| Formula | Case | Theory | Remark | Vertical position with respect to the top non-H surface atom prior to adsorption [Å] |
|---|---|---|---|---|
| dehydrated a-SiO<sub>2</sub> (strained, exposed Si sites, 1.4 free OH nm⁻²) | F atom (bonded to Si of the surface; F-surface Si 1.58 Å) of reacted NF3 (split into FNO (with O from the slab, with no bond to the surface) and 2 × F (on Si)), surface coverage 0.69 nm⁻² | r2SCAN+rVV10 | one small patch, and a learned potential made the glass; the surface is metastable, as it has a lower form; other products may be lower | -1.2 |